Simulation summary

Q: What does r²SCAN give for InAl5P6 (space group C222)?
A: The mean atomic volume is 21.3 Å^3/atom.

Task: estimate the LDA result for tetragonal ordered MgSi0.5Sn0.5 (space group I4/mmm, No. 139).
Answer: enthalpy of formation -0.02 eV atom⁻¹

Q: What does r2SCAN+D3(BJ)-ATM give for rhombohedral CaSc2TiO6 (space group R3, No. 146) (remark: doubtful: it includes the strain energy of another functional's geometry)?
A: The enthalpy of formation is -3.62 eV atom⁻¹.

Task: estimate the HSE06 result for Sc2S2Te (space group Immm) (+3% biaxial strain in the (100) plane).
Answer: theoretical direct band gap 2.156 eV

Q: What does PBEsol give for tetragonal ordered KLiSe0.5Te0.5 (space group P4mm, No. 99) (uniaxially strained by -2.4% along [110])?
A: The strain energy is 2.151 meV per atom and the axial stress under uniaxial loading (tensile positive) is -1.054 GPa.

Task: estimate the PBEsol result for TaRu3Ge2 (space group P4/mmm) (-0.8% uniaxial strain along [001]).
Answer: cell parameter a 3.001 Å, c-axis lattice parameter 9.377 Å, theoretical density 12.37 g cm⁻³, average nearest-neighbor distance 2.601 Å, shortest Ge nearest-neighbour distance 2.564 Å and longest Ge bond length in the first coordination shell 2.607 Å

Task: estimate the PBEsol result for orthorhombic Ba2Ag2In (space group Immm, No. 71) (remark: without LO-TO splitting).
Answer: highest-frequency Γ mode without LO–TO splitting 120 1/cm

Q: What does MACE-MPA-0 (machine-learned potential) give for monoclinic Ti2CrMn2Fe (space group C2/m, No. 12) (at the lattice parameters of Zr2CrMn2Fe)?
A: The lowest zone-center optical phonon frequency (negative if imaginary) is 117.7 1/cm.